Crystal, Space group, System, Theory, Reductive stability limit versus sodium metal [V], Theoretical Na capacity of the first reduction plateau [mAh/g], Oxidative stability limit versus sodium [V], Specific capacity for sodium removal in the first oxidation step [mAh/g]
Na11Te4F3, I-4m2, metal: Na, r²SCAN, 0.00, 0, 1.65, 54